Calculated properties

Na2AgCuSe2 (P-6m2) | HSE06 | theoretical smallest direct gap 0.636 eV | hole mass (harmonic mean over directions) 0.181 m_e | shear modulus (Hill average) 15.60 GPa | Young's modulus (Hill average) 40.90 GPa | elastic constant C11 97.12 GPa | elastic constant C12 60.46 GPa
rock salt sodium bromide (Fm-3m, No. 225), uniaxial [110] strain of -1% | PBEsol | lowest optical phonon at the zone centre (negative if imaginary) 136.5 cm⁻¹
Hf2ZrPtSe7Te (Pm, No. 6) | HSE06+D3(BJ) (remark: doubtful: it includes the strain energy of another functional's geometry) | energy of formation -1.14 eV/atom
Cu2SnSTeSe (P2_1, No. 4) | r2SCAN | mean distance from Se to its 4 nearest neighbours 2.463 Å | mean distance from Te to its 4 nearest neighbours 2.621 Å
Rb2K3AgO2Te (Pmm2, No. 25) | r²SCAN+D4 (remark: without LO-TO splitting) | top optical phonon 539 cm-1
K2FeGeTe4 (I-42m, No. 121) | r²SCAN+rVV10 | volume 31.7 Å³/atom
Cd4S2SeTe (R3m), +0.75% uniaxial strain along [1-100] | PET-OMAD-S (machine-learned potential) | energy relative to the unstrained cell 0.195 meV/atom | uniaxial stress, positive in tension 0.308 GPa
marcasite-type FeSe2 (Pnnm), at 8 GPa | r2SCAN | theoretical smallest direct gap 1.412 eV
In2Ga3P4Sb (R3m, No. 160), -1.6% isotropic strain within the (0001) plane | SOGGA | energy relative to the unstrained cell 5.912 meV/atom | mean in-plane stress, positive in tension -2.472 GPa
β-indium monoselenide, uniaxial [1-100] strain of +1% | LDA | energy relative to the unstrained cell 0.392 meV/atom | uniaxial stress, positive in tension 0.604 GPa
Mg2Cd2HgTe5 (R3m, No. 160), -2.4% isotropic strain within the (0001) plane | PET-OMat-S (machine-learned potential) | energy relative to the unstrained cell 8.393 meV/atom | mean in-plane stress, positive in tension -1.592 GPa
Sc2ZnAl (P4/mmm, No. 123), +1% isotropic strain within the (110) plane | WC | density of states within about 0.2 eV of the Fermi level 0.657 states/eV per atom | mean Fermi velocity 3.402 10⁵ m/s
NbPdGa (P-6m2) | r2SCAN | phonon-limited resistivity at 300 K 93.5 μΩ cm
AgInSeS (Pm, No. 6) | LDA | density of states within about 0.4 eV of the Fermi level 0.097 states/eV per atom
Tl2ZrF6 (P-3m1, No. 164) | HISS | theoretical smallest direct gap 6.678 eV
Zr3Au (P4/mmm, No. 123) | HSE06 | density of states within about 0.2 eV of the Fermi level 0.594 states/eV per atom | mean Fermi velocity 3.184 10⁵ m/s